DFT results

Ti4Nb4Si5Ge3 (Pm), neutral niobium vacancy defect (next to 4 Ge, 2 Nb, 4 Si and 2 Ti), simulation box of 32 atoms | r2SCAN+SOC | density of states within about 0.4 eV of the Fermi level 0.571 states/eV per atom
corundum-type V2O3 (R-3c) | vdW-DF-cx | net moment 0.50 μB/atom
PdNi2Ge2Si (P4mm) | r2SCAN meta-GGA | lattice constant a 3.847 Å | lattice constant c 5.644 Å | density 7.894 g/cm³ | mean distance to the nearest neighbour 2.378 Å | mean distance from Pd to its 9 nearest neighbours 2.650 Å
Hf4MnRh3 (P4/mmm), (110) surface, 4.5 Å film | GGA-PBEsol | work function 3.94 eV
CaS2C2O6F6 (R-3), two-dimensional (2D) nanosheet, number of layers: 1 | mBEEF | hole mass (harmonic mean over directions) 5.628 m_e
In7AlPSb7 (Pm) | vdW-DF-cx (remark: doubtful: it includes the strain energy of another functional's geometry) | energy of formation 0.01 eV/atom
SrCa2LaIr (P4/mmm) | PET-OMat-S (machine-learned potential) | shear modulus (Hill average) 18.69 GPa | Young's modulus (Hill average) 47.28 GPa | elastic constant C11 57.41 GPa | elastic constant C12 17.21 GPa | elastic constant C13 17.42 GPa | elastic constant C33 87.28 GPa
InBN2 (I-42d), (110) slab, 7.9 Å thick | r2SCAN meta-GGA | surface energy 1.24 J/m2
TiTe (P4/nmm), neutral titanium vacancy defect, simulation box of 32 atoms | HSE06+D3(BJ) | density of states within about 0.4 eV of the Fermi level 0.366 states/eV per atom
Li2AgPSe4 (I-42m) | GGA-PBEsol | hole mass (harmonic mean over directions) 0.965 m_e | shear modulus (Hill average) 9.51 GPa | Young's modulus (Hill average) 26.25 GPa | elastic constant C11 50.84 GPa | elastic constant C12 37.32 GPa | elastic constant C13 30.59 GPa
ZrTi3V2Si6 (Pm), neutral silicon vacancy defect (next to 4 Si and 8 Ti), simulation box of 24 atoms | GGA-PBEsol | density of states within about 0.4 eV of the Fermi level 0.721 states/eV per atom
L12 CrPt3 (Pm-3m), Nb substituting for Cr, 1 in 8 | PBEsol+DMFT | largest lasting moment of a d shell in the paramagnet 3.740 μB | largest instantaneous moment of a d shell 3.933 μB